Simulation summary

Ca<sub>2</sub>IrNi<sub>2</sub> (space group #15) / r²SCAN / field gradient Vzz (Ir) -10.3 ×10²¹ V/m² / field gradient's asymmetry (Ir) 0.36 / quadrupole coupling size (Ir) 202 MHz / highest NQR line (Ir) 103 MHz
ZrNiPtZn (space group I-4m2) / r²SCAN / field gradient Vzz (Pt) -11.9 ×10²¹ V/m² / field gradient's asymmetry (Pt) 0.00
ferroelectric orthorhombic O<sub>2</sub>Zr, niobium on the zirconium site (Nb<sub>Zr</sub>), under the most favorable growth conditions for the defect / r2SCAN with HSE06 band edges / formation energy with Fermi level at valence band top (charge +1) -3.43 eV / formation energy with Fermi level at valence band top (charge 0) 0.57 eV / formation energy with Fermi level at valence band top (charge -1) 4.93 eV
BaO<sub>8</sub>RuV<sub>2</sub> (space group #12) / r²SCAN / field gradient Vzz (Ba) -14.9 ×10²¹ V/m² / quadrupole coupling size (Ba) 85.0 MHz / highest NQR line (Ba) 42.8 MHz / field gradient Vzz (Ru) 14.2 ×10²¹ V/m² / field gradient's asymmetry (Ru) 0.23
Na3B3O5(OH)2 (space group Pnma), at 300 K / r²SCAN / median free path (heat carriers) 12 nm / median lifetime (heat carriers) 3.5 ps
CaGeO<sub>3</sub> perovskite (space group #62), calcium self-interstitial (Ca<sub>i</sub>), under the most favorable growth conditions for the defect / r2SCAN with HSE06 band edges (remark: further charges may be stable) / formation energy with Fermi level at valence band top (charge +2) 0.98 eV
Ca6Co(CN2)2N3 (space group P21212), at 300 K / r²SCAN / median speed (heat carriers) 3.0 km/s
CFe<sub>2</sub>Ga<sub>2</sub>Sc (space group #123) / r2SCAN+SOC / magnetic anisotropy constant 0.076 MJ/m³ / magnetic anisotropy energy 0.019 meV per magnetic atom
ScMnAl (space group Amm2) / r2SCAN+SOC / magnetic anisotropy constant 0.13 MJ/m³ / magnetic anisotropy energy 0.043 meV per magnetic atom / magnetic anisotropy field 1.0 T / magnetic hardness parameter 1.28
Fe<sub>6</sub>SiV (space group #123) / r²SCAN / bulk over shear modulus 1.89
Fe<sub>9</sub>W<sub>2</sub>Zr (space group #166) / r2SCAN+SOC / orbital moments (spins along c, Zr) -0.019 μB / orbital moments (spins along c, W) 0.049 μB / orbital moments (spins along a, Zr) -0.026 μB / orbital moments (spins along a, W) 0.061 μB
Bi<sub>4</sub>GeSTe<sub>6</sub> (space group #164), electron carriers / HSE06+SOC / Seebeck coefficient at 900 K (doping 1e+18 per cm³) -43 μV/K
Cu<sub>3</sub>S<sub>3</sub>TeV (space group #160) / HSE06+SOC / undoped Seebeck coefficient (a, 900 K) 664 μV/K / undoped Seebeck coefficient (c, 900 K) 587 μV/K
AgAuS<sub>3</sub> (space group #14), 197Au Mössbauer effect / r²SCAN / quadrupole splitting (Au) -5.24 mm/s / field gradient Vzz (Au) -49.2 ×10²¹ V/m² / field gradient's asymmetry (Au) 0.17
wurtzite AlSb, manganese on the aluminum site (Mn<sub>Al</sub>), under the most favorable growth conditions for the defect / r2SCAN+rVV10 with HSE06 band edges (remark: further charges may be stable) / formation energy with Fermi level in mid gap 0.52 eV
CrF<sub>6</sub>Hg (space group #2) / r2SCAN+U / magnetisation 0.21 T